Task: estimate the LDA result for ordered LuTa$_{0.5}$Nb$_{0.5}$O$_4$ (I$\bar{4}$) (remark: doubtful: it includes the strain energy of another functional's geometry).
Answer: enthalpy of mixing ΔH$_{mix}$ from the I41/a end members LuNbO$_4$ and LuTaO$_4$ 0.141 meV atom⁻¹